DFT results

| Compound | Symmetry | Functional | Result |
|---|---|---|---|
| Zr2SeS3 | Pmn21 | r²SCAN+rVV10 shifted to the HSE06 gap | refractive index along the a axis at 589 nm 4.08; nb(589 nm) 4.06; n (E ∥ c, λ = 589 nm) 2.99 |
| KCaLaH6 | P-6 | r²SCAN shifted to the HSE06 gap | n⊥c (λ = 589 nm) 2.03; n (E ∥ c, λ = 589 nm) 2.05 |
| Eu2IBr3 | P6_3mc | r²SCAN+rVV10 shifted to the HSE06 gap | n⊥c (λ = 589 nm) 1.92; n (E ∥ c, λ = 589 nm) 1.81 |
| SrAl3AmO7 | Cmm2 | r²SCAN shifted to the HSE06 gap | refractive index along the a axis at 589 nm 1.73; nb(589 nm) 1.70; n (E ∥ c, λ = 589 nm) 1.71 |
| InSb3S6 | P2_1/m | r²SCAN+rVV10 shifted to the HSE06 gap | refractive index at 589 nm at 36° to the c axis 2.96; nb(589 nm) 3.42; index of refraction at 589 nm along a principal axis tilted 50° from a 3.56 |
| YAgO2 | R-3m | r²SCAN shifted to the HSE06 gap | n⊥c (λ = 589 nm) 2.19; n (E ∥ c, λ = 589 nm) 2.10 |
| CsWOBr4 | C2 | r²SCAN+U+rVV10 shifted to the HSE06 gap | nb(589 nm) 2.18; refractive index at 589 nm at 43° to the c axis 2.33; index of refraction at 589 nm along a principal axis tilted 22° from a 2.39 |
| Co3Nb(PO4)4 | Pm | r²SCAN+U shifted to the HSE06 gap | index of refraction at 589 nm along a principal axis tilted 43° from a 1.88; refractive index at 589 nm in a direction 26° from the b axis 1.96; refractive index at 589 nm at 34° to the c axis 2.11 |
| LiAlTeSe | Cc | r²SCAN+rVV10 shifted to the HSE06 gap | refractive index at 589 nm at 22° to the c axis 2.41; nb(589 nm) 2.43; index of refraction at 589 nm along a principal axis tilted 58° from a 2.46 |
| RbAgMnCl6 | C2 | r²SCAN+U+rVV10 shifted to the HSE06 gap | index of refraction at 589 nm along a principal axis tilted 19° from a 1.49; refractive index at 589 nm at 25° to the c axis 2.05; nb(589 nm) 2.13 |
| CsGaSb2 | C2/c | r²SCAN+rVV10 shifted to the HSE06 gap | nb(589 nm) 3.09; index of refraction at 589 nm along a principal axis tilted 55° from a 3.44; refractive index at 589 nm at 34° to the c axis 4.26 |
| Rb3LiMg2Cl8 | P-3m1 | r²SCAN+rVV10 shifted to the HSE06 gap | n⊥c (λ = 589 nm) 1.61; n (E ∥ c, λ = 589 nm) 1.62 |